Computed values

When cubic cadmium telluride (CdTe) (F-43m) (under (111)[-1-12] shear, all other stress components relaxed) is calculated with r2SCAN, the linear-elastic shear modulus is 10.5 GPa.